DFT results

Formula & System & Method & Remark & Result \\
\hline
Br in place of one W atom 4.6 Å below the W(100) surface & - & BEEF-vdW on rescaled rev-vdW-DF2 geometries & the same calculation in rev-vdW-DF2 missed its lab check on pure metals; run without spin, though it may be magnetic & substitution energy of Br for W (Br referenced to gas-phase HBr minus ½ H$_{2}$, W to solid W) 5.71 eV \\
amorphous Al2O3 with 7.2 OH per nm², carrying the product of Ru(dmbd)(CO)3 → Ru(dmbd)(CO)2* + CO & reaction Ru(dmbd)(CO)2* + H2 → Ru(dmbd)(CO)(H2)* + CO (with the co-reactant's H-H bond parted), 1.11 nm² cell, gas at 10 Pa & transition-state theory on r2SCAN+rVV10 & not checked against measurements; one patch of a glass that a learned potential made; the slab has a lower form; with estimated vibrations & log10(ν / s⁻¹) of the reaction out of the adsorbed state at 250 °C 10.2; log10 of the first-order rate constant for reaction of the adsorbed species, in s⁻¹, at 250 °C -7.2 \\
amorphous InGaZnO4 of low density (5.53 g/cm³) & O atom (bonded to 2 In and 2 Ga; 2.83 Å from the defect) at an O vacancy holding one H (charge -1; as H on metal; the missing O was bonded to 2 In and 1 Zn; nearest metals In at 2.0 Å, In at 2.1 Å, Zn at 2.7 Å, Zn at 3.5 Å and In at 3.6 Å) & r2SCAN & such values missed their lab check; a learned potential made the glass; it may ionize in a larger cell; metals trap two of the electrons, and in HSE06 such forms are almost never as stable as charge +1; the sign means little, as η is near 1 & ¹⁷O QCC (C_Q) -2.41 MHz; asymmetry parameter of the nuclear quadrupole interaction 0.98 \\
amorphous In-Ga oxide (In:Ga = 1:2) & O atom (bonded to 1 In and 2 Ga; 3.78 Å from the defect) at interstitial H (charge -1; as a hydroxyl; nearest metals In at 2.6 Å, In at 2.8 Å, Ga at 2.9 Å, Ga at 3.0 Å and Ga at 3.4 Å) & r2SCAN & not checked against measurements; a learned potential made the glass; metals trap two of the electrons, and in HSE06 such forms are almost never as stable as charge +1; without the cell's charged background, about 0.2 eV higher per unit of positive charge; with the core hole its sign may differ & O 1s binding energy shift in the initial-state approximation, relative to the O mean in the pristine film 0.21 eV; initial-state O 1s core-level shift (CLS) from the same atom's binding energy in the pristine structure -0.30 eV \\